1. Cs4Pb2Cl4IBr3 [Amm2, #38]: DFT (r2SCAN) atomic volume 42.3 Å3/atom
2. WAu4 [I4/m, #87]: DFT (r2SCAN) atomic volume 17.0 Å3/atom